r²SCAN gives rhombohedral Ca3Au2 in R-3 a bulk modulus of 42 GPa.
r²SCAN+rVV10 predicts that triclinic C19H25NO8 in P1 has a bulk modulus of 12 GPa.
r²SCAN gives rhombohedral LaNiCuGa in R3m a bulk modulus of 86 GPa.
r²SCAN predicts that cubic NiSnSe in P213 has a bulk modulus of 98 GPa.
r²SCAN predicts that orthorhombic Ba3In2Si3 in Cmcm has a bulk modulus of 34 GPa.
r²SCAN gives monoclinic Sc6InS3 in P21/m a bulk modulus of 76 GPa.
r²SCAN gives monoclinic Bi3HfNbO9 in P21 a bulk modulus of 71 GPa.
r²SCAN+rVV10 gives monoclinic C10H18CdN4O8 in C2/m a bulk modulus of 24 GPa.
r²SCAN gives orthorhombic Tb3MnB7 in Cmcm a bulk modulus of 163 GPa.
r²SCAN predicts that orthorhombic YNi6Al6 in Immm has a bulk modulus of 152 GPa.
r²SCAN gives CaMg4Ag2 in P42/mnm a bulk modulus of 46 GPa.
r²SCAN gives orthorhombic Y2GeSi in Amm2 a bulk modulus of 89 GPa.
r²SCAN+rVV10 predicts that cubic Dy2CdTe4 in Fd-3m has a bulk modulus of 47 GPa.
r²SCAN predicts that rhombohedral BaSr4Al9 in R-3m has a bulk modulus of 45 GPa.
r²SCAN gives Hf2MoAu in P4/mmm a bulk modulus of 160 GPa.
r²SCAN+rVV10 gives tetragonal SrLaSe2 in P4/mmm a bulk modulus of 61 GPa.
r²SCAN predicts that tetragonal FeRh3Al4 in P4/mmm has a bulk modulus of 190 GPa.
r²SCAN predicts that hexagonal Zr2NiAl3 in P63/mmc has a bulk modulus of 130 GPa.
r²SCAN+U predicts that monoclinic Sr2HoMoO6 in P21/c has a bulk modulus of 150 GPa.
r²SCAN predicts that orthorhombic La2Mg4PtCu in Amm2 has a bulk modulus of 56 GPa.
r²SCAN gives cubic NdRh3C in Pm-3m a bulk modulus of 202 GPa.
r²SCAN predicts that TaCuGaAl in Pmmm has a bulk modulus of 159 GPa.
r²SCAN+rVV10 gives monoclinic Na3CuSnSe4 in P21/c a bulk modulus of 29 GPa.
r²SCAN gives Mg3Pd2Ga9 in Immm a bulk modulus of 83 GPa.
r²SCAN gives monoclinic Sr2Ag2In3 in C2/m a bulk modulus of 44 GPa.
r²SCAN gives tetragonal Nb8Mn in I4/mmm a bulk modulus of 151 GPa.
r²SCAN+rVV10 predicts that hexagonal Pr2Co2I in P63/mmc has a bulk modulus of 58 GPa.
r²SCAN predicts that La3Cu3Sb4 in I-43d has a bulk modulus of 74 GPa.
r²SCAN gives monoclinic YSc5P6 in C2/m a bulk modulus of 100 GPa.
r²SCAN predicts that monoclinic V5Ru6Si in P2/m has a bulk modulus of 267 GPa.
r²SCAN gives Y3PdIn2Al3 in P-62m a bulk modulus of 84 GPa.
r²SCAN+rVV10 predicts that orthorhombic CaBi2S4 in Pnma has a bulk modulus of 54 GPa.